At the PBEsol on HSE06 geometries level, substitutional Au neighboring an interstitial vanadium atom in diamond cubic silicon (charge +1, spin 1/2, about C2v symmetry, nucleus: V with 9 Si at 2.43 to 2.77 Å and 1 Au at 2.75 Å, part of the defect and with the most spin) (remark: transition-metal guests' couplings missed their lab check; the ground state is unsure; may be spin-contaminated; the orbital term is left out, and may be large) shows a ⁵¹V isotropic HFCC of -91.7 MHz and a dipolar ⁵¹V hyperfine coupling T (A∥ = a_iso + 2T) of 30.0 MHz.
According to HSE06, Si on the C site neighboring a vanadium atom occupying a Si lattice site in 4H-silicon carbide (4H polytype, charge -1, spin 1, on the quasi-cubic site of C and the quasi-cubic site of Si, about C3v symmetry, nucleus: V with 4 C at 2.00 to 2.42 Å and 4 Si at 2.28 to 2.65 Å, part of the defect and with the most spin) (remark: transition-metal guests' couplings missed their lab check; the orbital term is left out, and may be large) has a ⁵¹V isotropic HFCC of -56.5 MHz and a dipolar ⁵¹V hyperfine coupling T (A∥ = a_iso + 2T) of 39.4 MHz.